Computed values

| Compound | Space group | Functional | Bulk modulus B [GPa] |
|---|---|---|---|
| KNa2AgO2 | I4mm | r²SCAN | 43 |